Simulation summary

trigonal MgPbS2 [No. 156]
functional: GW (G0W0 from PBEsol)
calculated smallest valence-to-conduction band gap at the same k-point: 2.401 eV

CuC2N3 [Cmcm], +2.4% shear strain between [001] and [100]
functional: DD-RSH-CAM
calculated smallest valence-to-conduction band gap at the same k-point: 4.907 eV
median of the energy distribution of optical transitions: 8.483 eV